DFT results

Q: What does r²SCAN give for cubic PdHfF6 (space group Fm-3m)?
A: The average Bader volume per Pd atom is 15.0 Å³, the average Bader volume per Hf atom is 9.8 Å³ and the average Bader volume per F atom is 16.4 Å³.

Task: estimate the r2SCAN+rVV10 result for Ba2SiS4 (space group Ama2).
Answer: average Bader volume per Ba atom 27.6 Å³, average Bader volume per Si atom 5.8 Å³ and average Bader volume per S atom 33.7 Å³